First-principles data

Rh growth on Rh(111) by thermal ALD from (1,3-cyclohexadiene)(ethylcyclopentadienyl)rhodium, O<sub>3</sub> and H<sub>2</sub> dosed in that order, doses: 10 Pa for 2 s then 100 Pa for 10 s then 100 Pa for 10 s, with 5 s purges, chd: 1,3-cyclohexadiene by a mean-field microkinetic model on RPBE//rev-vdW-DF2 (worse than guessing on published processes) (remark: this model missed its lab check; the model has no sink for the precursor's carbon, so any that stays limits growth; no growth of Rh; that may be false, as this functional puts deposition too far uphill) → net per-cycle Rh growth at 100 °C 0.00 atoms/nm², net per-cycle Rh growth at 200 °C 0.00 atoms/nm², net per-cycle Rh growth at 300 °C 0.00 atoms/nm², net per-cycle Rh growth at 400 °C -0.14 atoms/nm²